Task: estimate the r2SCAN+rVV10 result for gallium(III) telluride (Ga2Te3) in Cc.
Answer: C44 17.1 GPa, C55 17.9 GPa, C66 22.5 GPa, C15 6.8 GPa, C25 -6.8 GPa and C35 -1.9 GPa

Task: estimate the hybrid DFT (HSE06) result for the potassium neptunium sulfide K2NpS3 in C2/m.
Answer: theoretical band gap E_g 2.61 eV

Task: estimate the DFT (r2SCAN) result for intermetallic Hf2MoNi in P4/mmm.
Answer: color coordinate L* 78, a* (CIELAB colour) -1, CIE 1976 b* coordinate 7 and CIELAB chroma C* 7

Task: estimate the DFT (r2SCAN) result for intermetallic CaZnAl in R-3m.
Answer: atomic volume 20.3 Å^3/atom

Q: What does DFT (r2SCAN) give for the calcium ruthenium phosphide Ca2RuP4 in Pbca?
A: The average QTAIM charge of Ca is 1.44 e, the average QTAIM charge of Ru is 0.02 e and the average QTAIM charge of P is -0.72 e.

Task: estimate the DFT (r2SCAN) result for In6Ga2Sn in C2/m.
Answer: ħω_p (intraband, unscreened) 7.66 eV, minimum unscreened ħω_p over polarizations 6.20 eV, lowest plasmon energy 11.67 eV, negative of the ratio of the real to the imaginary part of the permittivity at 633 nm 2.3, percentage of solar radiation absorbed by an opaque slab 11 % and T_vis of a 10 nm film 13 %

Task: estimate the r2SCAN+rVV10 result for the potassium thallium indium bromide KTl3In2Br6 in C2/m.
Answer: potassium electric field gradient (V_zz) 0.12 ×10²¹ V/m², EFG asymmetry (K) 0.79, magnitude of e²qQ/h at the K site 0.175 MHz, position of the highest-frequency peak in the potassium NQR spectrum 0.096 MHz, indium electric field gradient (V_zz) -0.27 ×10²¹ V/m² and EFG asymmetry (In) 0.92

Q: What does DFT (r2SCAN) give for AgH2InO8P2 in P21/c?
A: The atomic volume is 11.5 Å^3/atom.

Task: estimate the DFT (r2SCAN) result for intermetallic MnNi2Zn in Fm-3m.
Answer: saturation magnetisation μ_0M_s 1.22 T and spin polarization ratio at the Fermi level 26 %

Q: What does DFT (r2SCAN) give for AsCdO4Rb in P21/m?
A: The As–O nearest-neighbor distance is 1.68 angstrom, the Cd–O nearest-neighbor distance is 2.30 angstrom and the Rb–O nearest-neighbor distance is 2.74 angstrom.

Task: estimate the DFT (r2SCAN) result for SrTcO3 in Pnma.
Answer: electron effective mass m* 0.55 mₑ

Task: estimate the r2SCAN+rVV10 result for LaTh4Se5 in C2/m.
Answer: 5d orbital population per La atom (occupied states) 2.2, 4f orbital population per La atom (occupied states) 0.2, occupied La 4f band center relative to the Fermi level -1.95 eV, 6d orbital population per Th atom (occupied states) 2.8, 5f orbital population per Th atom (occupied states) 0.6 and occupied Th 5f band center relative to the Fermi level -1.89 eV

Q: What does DFT (r2SCAN) give for intermetallic Mg2Ag3Ga2 in Immm?
A: The average QTAIM charge of Mg is 1.56 e, the average QTAIM charge of Ag is -0.69 e and the average QTAIM charge of Ga is -0.52 e.

Q: What does DFT (r2SCAN) give for VCo2Pt in P4/mmm?
A: The ΔE_f is -0.26 eV atom⁻¹.

Q: What does r2SCAN+rVV10 give for C13H18BrNO2 in P21?
A: The electron effective mass m* is 15.00 mₑ.

Q: What does r2SCAN shifted to the HSE06 gap+SOC give for the cesium sodium iridium fluoride Cs2NaIrF6 in R-3m?
A: The E_onset (direct absorption, α = 1/μm) is 5.27 eV, the theoretical absorption threshold measured from the band-gap energy is 0.84 eV, the E_onset (direct absorption, α = 10/μm) is 8.75 eV, the α at 589 nm (direct transitions only) is 0.00 per μm and the ideal solar cell efficiency for a 0.5 μm thick absorber with direct absorption only is 0.0 %.

Task: estimate the DFT (r2SCAN) result for intermetallic CaPt2ZnGa in I-4m2.
Answer: optical reflectivity R at 450 nm 52 %, optical reflectivity R at 550 nm 53 %, optical reflectivity R at 633 nm 59 % and optical reflectivity R at 650 nm 60 %

Q: What does DFT (r2SCAN) give for intermetallic La3AgSn2 in Pnma?
A: The Ag–Sn nearest-neighbor distance is 2.85 angstrom, the La–Ag nearest-neighbor distance is 3.25 angstrom and the La–Sn nearest-neighbor distance is 3.33 angstrom.

Q: What does r2SCAN+rVV10 give for the cesium potassium neptunium sulfide CsK2Np3S8 in Pc?
A: The effective density of states for holes at room temperature is 9.5e+19 cm^-3, the ΔE to next VB (same spin) is 0.00 eV and the separation of the valence-band edges of the two spin channels is 0.62 eV.

Q: What does r2SCAN+rVV10 give for the strontium nickel carbide SrNiC in P4/nmm?
A: The average Bader volume of Sr is 24.7 Å3, the average Bader volume of Ni is 9.9 Å3 and the average Bader volume of C is 15.4 Å3.

Task: estimate the hybrid DFT (HSE06) result for C28H28CuN14 in P-1.
Answer: theoretical minimum direct band gap 3.41 eV

Q: What does DFT (r2SCAN) give for zinc orthoborate (Zn3(BO3)2) in P-1?
A: The C24 is -7.0 GPa, the C25 is -3.6 GPa, the C26 is -44.8 GPa, the C34 is -14.8 GPa, the C35 is -12.3 GPa and the C36 is -13.7 GPa.

Task: estimate the r2SCAN+rVV10 result for NpRb2SbTe4 in P2/m.
Answer: hole effective mass m_h* at 11° from the (001) normal 5.6 mₑ, b-axis hole effective mass 9.2 mₑ and effective hole mass along a direction 11° from the a axis 17 mₑ

Task: estimate the DFT (r2SCAN) result for the rubidium barium magnesium fluoride Rb2BaMgF6 in P21/c.
Answer: 4p orbital population per Rb atom (occupied states) 6.0, occupied Rb 4p band center relative to the valence band maximum -7.21 eV, 5p orbital population per Ba atom (occupied states) 5.9, occupied Ba 5p band center relative to the valence band maximum -8.50 eV, 2p orbital population per F atom (occupied states) 5.8 and occupied F 2p band center relative to the valence band maximum -0.73 eV

Task: estimate the r2SCAN+SOC result for the copper scandium tin selenide CuScSnSe3 in P21/m.
Answer: valence-band spin splitting Δ_v 0.00 meV, α (VB spin splitting) 0.00 eV Å, magnitude of the conduction-band spin splitting 0.00 meV and conduction-band spin-splitting coefficient α 0.00 eV Å

Task: estimate the DFT (r2SCAN) result for Y3RhIr2InSn2 in Amm2.
Answer: Rh–Sn nearest-neighbor distance 2.72 angstrom, Rh–In nearest-neighbor distance 2.78 angstrom, Ir–Sn nearest-neighbor distance 2.82 angstrom and Y–Ir nearest-neighbor distance 2.96 angstrom

Task: estimate the DFT (r2SCAN) result for intermetallic Sr4Ag3Ga in Pmm2.
Answer: bandwidth of hyperbolic dispersion 0.00 eV and mean ε2 over 800–2500 nm (interband only, no Drude term) 32

Q: What does r2SCAN+rVV10 give for CdI2-type MgI2 in P-3m1?
A: The average QTAIM charge of Mg is 1.68 e and the average QTAIM charge of I is -0.84 e.

Q: What does DFT (r2SCAN) give for KBaRhH6 in F-43m?
A: The ΔE(VB1–VB2) is 0.00 eV.

Q: What does hybrid DFT (HSE06) give for B4O12PuSc3 in C2?
A: The theoretical minimum direct band gap is 3.62 eV.

Q: What does DFT (r2SCAN) give for the yttrium nickel silicide Y3Ni4Si4 in Immm?
A: The 4d orbital population per Y atom (occupied states) is 2.3, the occupied Y 4d band center relative to the Fermi level is -2.75 eV, the 3d orbital population per Ni atom (occupied states) is 8.8, the occupied Ni 3d band center relative to the Fermi level is -2.00 eV, the 3p orbital population per Si atom (occupied states) is 3.1 and the occupied Si 3p band center relative to the Fermi level is -2.99 eV.

Q: What does r2SCAN+rVV10 give for Ba2GeS4 in Ama2?
A: The 5p orbital population per Ba atom (occupied states) is 6.0, the occupied Ba 5p band center relative to the valence band maximum is -11.70 eV, the 4s orbital population per Ge atom (occupied states) is 1.2, the occupied Ge 4s band center relative to the valence band maximum is -9.36 eV, the 4p orbital population per Ge atom (occupied states) is 2.2 and the 3p orbital population per S atom (occupied states) is 5.0.